Simulation summary

According to PBE0-D3(BJ)/SMD//B3LYP-D4 with 12 explicit outer waters, the aqueous-phase ligand exchange between [WO(OH)3(H2O)2] and HF yielding [WOF(OH)2(H2O)2] + H2O (remark: not checked against measurements, and ωB97M-V/SMD's mean absolute error on binding constants is 1.8 log units) has a decadic logarithm of Keq at 25 °C of 4.3.
According to r²SCAN ΔSCF, an In atom (with a share of the trapped electrons; neighbours O at 2.01, 2.15 and 2.17 Å; nearest metal In at 2.73 Å; 5.79 Å from the defect) at interstitial H (charge -1; as a hydroxyl; nearest metals In at 2.6 Å, In at 2.7 Å, In at 2.8 Å, In at 2.9 Å and In at 3.0 Å) in In2O3 in the amorphous state (remark: not checked against measurements; a learned potential made the glass; metals trap two of the electrons, and in HSE06 such forms are almost never as stable as charge +1; includes a lasting rearrangement of the glass; without the cell's charged background, about 0.2 eV higher per unit of positive charge) has an In 3d XPS binding energy shift vs. the mean over In atoms in the defect-free film of 0.07 eV.
At the PBEsol ΔSCF on r²SCAN+rVV10 geometries level, a C atom (in C7H12HfNO; bonded to H, 2 C and Hf; one of 5 alike) of the adsorbed product of the step O-Hf(C5H5)(NMe2)2* + H2O → O-Hf(C5H5)(NMe2)(OH)* + HNMe2 (earlier: HfCp(NMe2)3 binds at O-H and loses NMe2 as HNMe2) on HfO2(-111) (monoclinic, hydroxylated, 2.3 terminal OH nm⁻² + 2.3 bridging OH nm⁻²) (coverage 0.76 per nm²) (remark: not checked against measurements; the product may have lower forms) shows a C 1s BE shift from gas-phase CpHf(NMe2)3 (reference atom: C bonded to H, 2 C and Hf) of -0.02 eV.
At the HSE06 on r²SCAN geometries level, an O atom (bonded to 1 In and 2 Ga; 2.66 Å from the defect) at interstitial H (charge -1; as H on metal; nearest metals Ga at 1.5 Å, Ga at 2.5 Å, In at 2.5 Å, Ga at 3.0 Å and Ga at 3.2 Å) in amorphous ternary oxide containing indium and gallium in a mole ratio of 1 to 5 (remark: such values missed their lab check; a learned potential made the glass; usually not the lowest form at this charge; includes a lasting rearrangement of the glass) shows a ¹⁷O quadrupolar coupling constant C_Q of 5.50 MHz.
According to HSE06, wurtzite ZnO with Hf on 4.17% of the cation sites and compensating vacancies on 4.17% of the cation sites (stress-free, one quasi-random Zn44Hf2O48 cell) (remark: the same calculation in r2SCAN+rVV10 missed its lab check) has an electronic dielectric constant in the basal plane of 3.67 and an ε∞ parallel to c of 3.73.
According to harmonic transition-state theory on RPBE//rev-vdW-DF2, the step in which adsorbed H2O and adsorbed Cl react to give adsorbed HCl and adsorbed OH on Al/Ir-terminated IrAl(110) (remark: no saddle, and the path may rise further) has a log10(kf/s⁻¹) at 200 °C, per site at unit coverages of 2.3, a log10(kf/s⁻¹) at 300 °C, per site at unit coverages of 3.9, a log10(kf/s⁻¹) at 400 °C, per site at unit coverages of 5.0 and a log10 of the backward rate constant in site⁻¹ s⁻¹ at 300 °C and unit coverages of 9.1.
According to RPBE//rev-vdW-DF2, the Mo5Si3(101) surface in #140 (outer planes as cut: Mo/Mo/Si/Mo at depths of 0.0/0.7/1.1/1.3 Å, axes: 9.7 × 9.7 × 4.9 Å) (remark: not checked against measurements) has a γ_surf (at mid-range chemical potentials) of 2.34 J/m^2.
According to transition-state theory on rev-vdW-DF2//r²SCAN+rVV10, the reaction RuO4 → RuO3* + O* at a full inhibitor layer of butylphosphonic acid (bound by BuPO3H2 → PC4H10O3* + ½ H2; 5.4 per nm²), less one molecule per cell, on bare Cu(111) surface (1.48 nm² cell, gas at 10 Pa) (remark: not checked against measurements; from a constrained structure, not a true saddle; the adsorbed precursor is ionized, so this holds only at about one per cell; the inhibitors move aside, over an unknown barrier; the product can fall back, so it assumes a further step that takes 1 s; the reference layer relaxed to a lower form; the top may be a constrained point on the way into the layer; with estimated vibrations) has a log10 of net reaction events per site per second at 150 °C, disregarding competing reactions of -6.7, a log10 of net reaction events per site per second at 250 °C, disregarding competing reactions of -7.8 and a log10 of net reaction events per site per second at 350 °C, disregarding competing reactions of -8.5.
According to HSE06 on r²SCAN geometries, a Ga atom (neighbours O at 1.86, 1.87, 1.88, 1.94 and 2.35 Å; nearest metal Ga at 3.10 Å; 2.8 Å from the defect) at interstitial H (charge 0; as H on metal; nearest metals Ga at 2.0 Å, Ga at 2.7 Å, Ga at 2.8 Å, Ga at 3.0 Å and Ga at 3.1 Å) in amorphous In-Ga oxide (In:Ga = 1:2) (remark: a learned potential made the glass; this method's Ga and In couplings were 30 to 70% too small in two measured radicals; the isotropic part lacks core polarization; this form is never the stable one in HSE06) has a Ga-69 isotropic HFCC of -17.0 MHz, a principal value of A(⁶⁹Ga) with the smallest magnitude of -15.8 MHz, an intermediate-magnitude ⁶⁹Ga A-tensor principal component of -17.5 MHz and a principal ⁶⁹Ga HFCC (largest in magnitude) of -17.5 MHz.
According to r²SCAN on r²SCAN+rVV10 geometries, a Cl atom (in BCl2; bonded to B) of reacted BCl3 (split into BCl2 (on Mo and O) and Cl (on Mo)) on Mo(110)-(2×1)-O (θ = 1/2, 3-fold hollow sites) (coverage 0.89 per nm²) (remark: other products may be lower) has a Bader charge on Cl in the ground state of -0.69 e, a Bader atomic charge q(Cl) in the core-hole final state, hole charge counted of -0.01 e and a change in adsorbate Bader electron population from the ground state to the core-hole state (overestimates electron transfer) of 0.50.
According to r2SCAN, InAs (F-43m) with O on 1.56% of the As sites (2.8×10²⁰ cm⁻³) (periodic array of neutral dopants, at the undoped r2SCAN+rVV10 lattice, no spin-orbit coupling) (remark: not checked against measurements) has a calculated forbidden energy gap of the dopant-free host of 0.134 eV.
At the r2SCAN level, a H_i center in c-BN (charge +1, Cs symmetry) shows a d(H–N) at the defect of 1.004 Å, a d(H···N) from the defect H to the closest acceptor it faces of 1.735 Å and a net integrated spin magnetization of 0 μ_B.
At the transition-state theory on rev-vdW-DF2//r²SCAN+rVV10 level, the reaction [C2H3O2]* + WCl5 → Cl* + [C2H3O2]WCl4* at a full inhibitor layer of acetic acid (bound by AcOH + OH* → C2H3O2* + H2O; 5.4 per nm²) on amorphous Al2O3 with 7.2 OH/nm² (1.11 nm² cell, gas at 10 Pa) (remark: not checked against measurements; from a constrained structure, not a true saddle; one patch of a glass that a learned potential made; other bonds change too; the reference layer relaxed to a lower form; the slab has a lower form; with estimated vibrations) shows a decadic logarithm of the reverse reaction rate constant, k in s⁻¹, at 400 °C of 3.4.
According to ωB97X-D3(BJ), the pre-reaction complex of the gas-phase silylation Al(CH3)2Cl + SiH2Cl2 → Al(SiHCl2)(CH3)Cl + CH4 (singlet) has an Al–C distance (bond broken in the reaction) of 1.94 Å, a Mayer bond order of the Al–C bond broken in the reaction of 1.10, a H–Si distance (bond broken in the reaction) of 1.47 Å, a Mayer bond order of the H–Si bond broken in the reaction of 0.95, a d(Al–Si) for the bond formed by the reaction of 3.54 Å and a Mayer bond order of the new Al–Si bond made by the reaction of 0.00.
According to DD-RSH-CAM, interstitial Pd in hexagonal La2O3 in P-3m1 has a nearest-neighbor Pd-O distance (charge state +4) of 2.04 Å, a nearest-neighbor Pd-O distance (charge state +2) of 2.02 Å, a nearest-neighbor Pd-O distance (charge state +1) of 2.29 Å and a nearest-neighbor Pd-O distance (charge state 0) of 2.09 Å.
According to rev-vdW-DF2, a parallel bilayer of H-MoTe2 midway between AbA BcB and AbA CaC stacking (sites lettered from the bottom, anions in capitals, doped by two symmetric gates, carriers at 300 K, atoms held fixed) (remark: not checked against measurements) has an electronic free energy relative to AbA BcB stacking at a hole density of 3×10¹³ cm⁻² of 23.38 meV per unit cell, an electronic free energy relative to AbA BcB stacking at a hole density of 1×10¹³ cm⁻² of 22.88 meV per unit cell, an electronic free energy relative to AbA BcB stacking at a hole density of 0.3×10¹³ cm⁻² of 22.61 meV per unit cell, an electronic free energy relative to AbA BcB stacking with no carriers of 22.48 meV per unit cell, a change in electronic free energy on switching from AbA BcB stacking at a fixed doping of 0.3×10¹³ electrons per square centimetre of 22.49 meV per unit cell and a change in electronic free energy on switching from AbA BcB stacking at a fixed doping of 1×10¹³ electrons per square centimetre of 22.48 meV per unit cell.